formula & space group & case & theory & remark & surface energy γ [J/m²] & observed \\
\hline
Pb3CdS4 (11-20) surface & R-3m & 4.2-Å-thick slab & PET-OMat-S (machine-learned potential) & - & 0.14 & - \\
CoFe (11-20) surface & P-6m2 & 8.7-Å-thick slab & MEAM (force field) & - & 2.30 & - \\
Ni3In2Bi2 (110) surface & C2/m & 4.0-Å-thick slab & MACE-MPA-0 (machine-learned potential) & - & 0.65 & - \\
cubic Na3SbSe4 & I-43m & (001) surface, 7.4 Å film & PBEsol & - & 0.23 & - \\
BaPbH6 (11-20) surface & R-3m & 3.6-Å-thick slab & PBEsol & - & 0.30 & - \\
MnFe2 & P-3m1 & (10-10) surface, 6.8 Å film & PBEsol & - & 3.18 & - \\
Cu (311) surface & - & 10.8-Å-thick slab & PET-MAD-S 1.6 (machine-learned potential) & - & 1.86 & Cu (Fm-3m): mean surface energy = 1.67 J/m² (near melting point) \\
karrooite (MgTi2O5) & Cmcm & (001) surface, 15.0 Å film & PBE & doubtful: it includes the strain energy of another functional's geometry & 1.07 & - \\
MoNbAs2 (10-10) surface & P-3m1 & 14.4-Å-thick slab & r2SCAN+SOC & doubtful: it includes the strain energy of another functional's geometry & 1.38 & - \\
In3PAsSb (010) surface & Cm & 4.4-Å-thick slab & PBEsol & - & 0.44 & - \\
LaAgSb2 (100) surface & P4/nmm & 4.4-Å-thick slab & r²SCAN & doubtful: it includes the strain energy of another functional's geometry & 0.82 & - \\
PdSn & Pnma & (010) surface, 7.9 Å film & PET-OMat-S (machine-learned potential) & - & 0.89 & - \\
B1 InN (001) surface & - & 11.6-Å-thick slab & LDA & doubtful: it includes the strain energy of another functional's geometry & 1.09 & - \\
HfZrTiN3 (010) surface & Imm2 & 6.7-Å-thick slab & PET-MAD-S 1.6 (machine-learned potential) & - & 1.42 & - \\
Ga2AlP3 (100) surface & I-4m2 & 7.7-Å-thick slab & PBE+D3(BJ) & doubtful: it includes the strain energy of another functional's geometry & 1.06 & - \\
W (111) surface & - & 5.5-Å-thick slab & spline MEAM (force field) & - & 3.75 & W (Im-3m): mean surface energy = 2.9 J/m² \\
Rb2KCrF6 (110) surface & Fm-3m & 9.5-Å-thick slab & PW91 & doubtful: it includes the strain energy of another functional's geometry & 0.43 & - \\
ordered In0.25Ga0.75N (010) surface & Cm & 8.2-Å-thick slab & PET-OMAD-S+D3(BJ) (machine-learned potential) & - & 1.99 & - \\
ordered ZnSe0.5Te0.5 (11-20) surface & R3m & 6.2-Å-thick slab & PET-OMat-S+D3(BJ) (machine-learned potential) & - & 0.47 & - \\
layered LiTiO2 (11-20) surface & R-3m & 7.2-Å-thick slab & r²SCAN & - & 1.72 & - \\
Hf2TaC3 (001) surface & I4/mmm & 6.8-Å-thick slab & SevenNet-0 (machine-learned potential) & - & 1.67 & - \\
θ-TaN (11-20) surface & P-6m2 & 7.3-Å-thick slab & PBEsol & - & 3.47 & - \\
PtPdGeSi (001) surface & P2_1/m & 6.1-Å-thick slab & r²SCAN & doubtful: it includes the strain energy of another functional's geometry & 1.10 & - \\
Co3Pd (100) surface & Imm2 & 5.1-Å-thick slab & PBE & doubtful: it includes the strain energy of another functional's geometry & 2.32 & - \\